First-principles data

| compound | case | theory | remark | solution energy (relative to the free gas, negative if bound) [eV] |
|---|---|---|---|---|
| amorphous ZrO2 | one H2 molecule, at one cell's lowest site, centred 2.15 Å from the nearest atom of the undisturbed glass, closest contact H to O 1.98 Å | PBE0-D3(BJ) on r2SCAN+rVV10 geometries | not checked against measurements; a learned potential made the glass; for the intact gas, which may also react with the glass | 0.28 |